Simulation summary

Q: What does r²SCAN+rVV10 with HSE06 band edges give for the orthorhombic CaTiO3 (010)/scheelite-type SrZnF4 (001) interface?
A: The valence band discontinuity ΔE_v (positive if higher in CaTiO3) is 1.12 eV and the conduction band discontinuity ΔE_c (positive if higher in CaTiO3) is -2.61 eV.

Task: estimate the DFT-r2SCAN result for TiSi on CdSe(10-10).
Answer: interface energy 0.80 J/m2